{"formula": "InP (F-43m) with Y on 6.25% of the In sites (1.2×10²¹ cm⁻³)", "case": "periodic array of neutral dopants, at the undoped r2SCAN+rVV10 lattice, no spin-orbit coupling", "xc": "LAK on r2SCAN geometries", "remark": "not checked against measurements", "mean height above the valence-band top of the Y d level resonant with the conduction band [eV]": 2.90, "lower edge of the Y d level in the conduction band relative to the VBM [eV]": 2.50, "high-energy edge of the yttrium d level in the conduction band, measured from the top of the valence band [eV]": 3.40, "filling fraction of the Y d band within the conduction band [%]": 0.0, "Y contribution to the Y d-derived level in the conduction band [%]": 38}